Calculated properties

crystal & space group & method & E$_{f}$ [eV atom⁻¹] \\
\hline
Li2ScInTe4 & Fdd2 & HSE06 hybrid DFT & -0.98 \\